Computed values

- monoclinic Mg$_{4}$NiPtS$_{8}$ (No. 12), [100] axis strained uniaxially by +1.6%: HSE06 (remark: doubtful: the average over energy may be far from the value at the Fermi level itself, and can even change the other way) density of states within about 0.4 eV of the Fermi level 0.147 states/eV per atom